When Si$_{4}$CSnGe$_{2}$ (Cm) is calculated with MACE-MPA-0 (machine-learned potential) (remark: doubtful: the cell and its end members may not have kept one structure), the energy of mixing from Si4CGe3 and Si4CSn3 in the Cm structure is 57.19 meV/atom.

When Si$_{4}$CSn$_{2}$Ge (Cm) is calculated with r2SCAN (remark: doubtful: the cell and its end members may not have kept one structure), the energy of mixing from Si4CGe3 and Si4CSn3 in the Cm structure is 135.6 meV/atom.